Compound & Case & Theory & Remark & Rh 3d5/2 core-level binding energy (CLBE, Fermi-level reference, aligned to one measured peak) [eV] & Rh 3d5/2 chemical shift referenced to the substrate's own Rh 3d5/2 line [eV] \\
\hline
clean Rh(111) & surface Rh atom (bonded to 9 Rh, and to C of the adsorbate; 0.1 Å above the adsorbate-free surface's top heavy atom) beside intact adsorbed CF3COOH, at a coverage of 1.01/nm² & PBEsol ΔSCF on r2SCAN+rVV10 geometries & its lab check passed, but had no case like this & 307.02 & -0.20 \\